Q: What does DFT (r2SCAN) give for CoMnLaGe2 [I-4m2]?
A: The volume per atom is 18.4 Å^3/atom.

Q: What does DFT (r2SCAN) give for UPa3Li3Se8 [R-3m]?
A: The volume per atom is 25.6 Å^3/atom.

Task: estimate the r²SCAN+U+rVV10 result for Cu2FeBr4 [I-42m].
Answer: volume per atom 24.9 Å^3/atom

Task: estimate the DFT (r2SCAN) result for ZnAu2Ca [R-3m].
Answer: volume per atom 21.2 Å^3/atom